DFT results

Mo2RuCu [P4mm, No. 99] was studied in PBEsol, where its lowest optical phonon at the zone centre (negative if imaginary) equals 91.20 cm⁻¹.
Within PBEsol, Cu6InSn [P-6m2, No. 187] is found to have a lowest optical phonon at the zone centre (negative if imaginary) of 83.63 cm⁻¹.